First-principles data

an adlayer of CN on Si-terminated tetragonal MoSi2(112), 1.24 nm² cell | optB88-vdW//rev-vdW-DF2 (remark: not checked against measurements; the surface itself rearranges; may be far too high, as forms that rebuild the surface were set aside) | average formation energy per adsorbate at a coverage of 11.3 nm⁻², relative to gas-phase CH4, NH3 and H2 2.68 eV